According to HSE06 hybrid DFT, LiCoS2 in P-3m1 has a calculated least direct gap of 2.52 eV.